Computed values

* orthorhombic Rh<sub>2</sub>Ta (space group Immm): PBEsol+SOC average DOS within approximately ±0.2 eV of the Fermi level 1.102 states/eV per atom
* tetragonal Fe<sub>2</sub>MoPt<sub>3</sub> (space group P4/mmm), -2.4% biaxial strain in the (001) plane, other dimensions held: r2SCAN average DOS within approximately ±0.2 eV of the Fermi level 0.511 states/eV per atom, spin polarisation near the Fermi level -29.73 %, largest atomic spin magnetic moment 3.278 μ_B
* hexagonal GaP<sub>2</sub>Zr<sub>6</sub> (space group P-62m): vdW-DF2 (remark: doubtful: the average over energy may be far from the value at the Fermi level itself, and can even change the other way) average DOS within approximately ±0.2 eV of the Fermi level 0.412 states/eV per atom
* Al2SbBi (space group R-3m): r2SCAN average DOS within approximately ±0.2 eV of the Fermi level 0.475 states/eV per atom, Fermi velocity averaged over the Fermi surface 8.564 10⁵ m/s